Computed values

| formula | space group | theory | result |
|---|---|---|---|
| C18H34B2FeN2 | P-1 | r²SCAN+rVV10 | principal EFG component Vzz at the N site -5.35 ×10²¹ V/m²; electric field gradient asymmetry η at the nitrogen nucleus 0.08; absolute value of the nuclear quadrupole coupling constant of nitrogen 2.65 MHz; highest nuclear quadrupole resonance frequency of nitrogen 2.03 MHz; principal EFG component Vzz at the Fe site 11.7 ×10²¹ V/m²; electric field gradient asymmetry η at the iron nucleus 0.05 |
| SnHfEuRaO6 | F-43m | DFT-r2SCAN | principal EFG component Vzz at the Ra site 0.00 ×10²¹ V/m²; principal EFG component Vzz at the Eu site 0.00 ×10²¹ V/m²; principal EFG component Vzz at the Hf site 0.00 ×10²¹ V/m²; principal EFG component Vzz at the Sn site 0.00 ×10²¹ V/m²; principal EFG component Vzz at the O site 4.94 ×10²¹ V/m²; electric field gradient asymmetry η at the oxygen nucleus 0.56 |
| Y5Sn2Sb2 | Cmce | r²SCAN+rVV10 | principal EFG component Vzz at the Sn site 10.6 ×10²¹ V/m²; electric field gradient asymmetry η at the tin nucleus 0.14; principal EFG component Vzz at the Sb site -4.32 ×10²¹ V/m²; electric field gradient asymmetry η at the antimony nucleus 0.52; absolute value of the nuclear quadrupole coupling constant of antimony 56.7 MHz; highest nuclear quadrupole resonance frequency of antimony 16.2 MHz |
| CdSrSi | P6_3/mmc | DFT-r2SCAN | principal EFG component Vzz at the Sr site -0.21 ×10²¹ V/m²; electric field gradient asymmetry η at the strontium nucleus 0.00; absolute value of the nuclear quadrupole coupling constant of strontium 1.56 MHz; highest nuclear quadrupole resonance frequency of strontium 0.259 MHz; principal EFG component Vzz at the Cd site 23.6 ×10²¹ V/m²; electric field gradient asymmetry η at the cadmium nucleus 0.00 |
| C18H13BrS | P-1 | r²SCAN+rVV10 | principal EFG component Vzz at the S site -25.3 ×10²¹ V/m²; electric field gradient asymmetry η at the sulfur nucleus 0.70; absolute value of the nuclear quadrupole coupling constant of sulfur 42.4 MHz; highest nuclear quadrupole resonance frequency of sulfur 22.9 MHz; principal EFG component Vzz at the Br site 74.5 ×10²¹ V/m²; electric field gradient asymmetry η at the bromine nucleus 0.16 |
| EuMgPd | Pnma | DFT-r2SCAN | principal EFG component Vzz at the Eu site 6.78 ×10²¹ V/m²; electric field gradient asymmetry η at the europium nucleus 0.22; absolute value of the nuclear quadrupole coupling constant of europium 148 MHz; highest nuclear quadrupole resonance frequency of europium 44.0 MHz; principal EFG component Vzz at the Mg site -0.20 ×10²¹ V/m²; electric field gradient asymmetry η at the magnesium nucleus 0.40 |
| Ga2Mg9Ba | I4_1/amd | DFT-r2SCAN | principal EFG component Vzz at the Ba site -2.62 ×10²¹ V/m²; electric field gradient asymmetry η at the barium nucleus 0.00; absolute value of the nuclear quadrupole coupling constant of barium 14.9 MHz; highest nuclear quadrupole resonance frequency of barium 7.47 MHz; principal EFG component Vzz at the Ga site -3.21 ×10²¹ V/m²; electric field gradient asymmetry η at the gallium nucleus 0.38 |
| V2BiNa3O8 | P2_1/c | DFT-r2SCAN | principal EFG component Vzz at the Bi site 8.77 ×10²¹ V/m²; electric field gradient asymmetry η at the bismuth nucleus 0.09; absolute value of the nuclear quadrupole coupling constant of bismuth 89.4 MHz; highest nuclear quadrupole resonance frequency of bismuth 14.9 MHz; principal EFG component Vzz at the V site 0.86 ×10²¹ V/m²; electric field gradient asymmetry η at the vanadium nucleus 0.78 |
| YAgKBr5 | C2/c | r²SCAN+rVV10 | principal EFG component Vzz at the Y site -3.58 ×10²¹ V/m²; electric field gradient asymmetry η at the yttrium nucleus 0.89 |
| InY8 | I4/mmm | DFT-r2SCAN | principal EFG component Vzz at the In site 6.24 ×10²¹ V/m²; electric field gradient asymmetry η at the indium nucleus 0.00; absolute value of the nuclear quadrupole coupling constant of indium 117 MHz; highest nuclear quadrupole resonance frequency of indium 19.4 MHz |
| C10H12AgF4N2NbO3 | Cmme | r²SCAN+rVV10 | principal EFG component Vzz at the N site -6.31 ×10²¹ V/m²; electric field gradient asymmetry η at the nitrogen nucleus 0.21; absolute value of the nuclear quadrupole coupling constant of nitrogen 3.12 MHz; highest nuclear quadrupole resonance frequency of nitrogen 2.50 MHz |
| CoY2GeO6 | P2_1/c | r²SCAN+U | principal EFG component Vzz at the Y site -7.73 ×10²¹ V/m²; electric field gradient asymmetry η at the yttrium nucleus 0.37; principal EFG component Vzz at the Co site 10.8 ×10²¹ V/m²; electric field gradient asymmetry η at the cobalt nucleus 0.27; absolute value of the nuclear quadrupole coupling constant of cobalt 109 MHz; highest nuclear quadrupole resonance frequency of cobalt 23.3 MHz |